Calculated properties

DFT (PBE) gives cubic MgS (space group F-43m, #216) a lattice constant a of 5.697 Å. In experiments on MgS (F-43m), a = 5.62 Å (zincblende).